{"formula": "Hg2 O4 Si1", "sg": "Fddd", "xc": "r2SCAN+rVV10", "E_f [eV per atom]": -1.55}
{"formula": "actinium iridium phosphide (AcIr2P)", "sg": "P6222", "xc": "DFT (r2SCAN)", "E_f [eV per atom]": -1.02}
{"formula": "CePa2", "sg": "P6/mmm", "xc": "DFT (PBE)", "E_f [eV per atom]": 0.20}
{"formula": "barium terbium palladium oxide (BaTb2PdO5)", "sg": "P4/mbm", "xc": "DFT (r2SCAN)", "E_f [eV per atom]": -2.98}